Ti₅Nb₃C₄ (#8), neutral Ti vacancy defect (site 1 of 4), 24-atom cell, μi = μi(pure element) by PET-OMAD-S (machine-learned potential) -> ΔEf 4.62 eV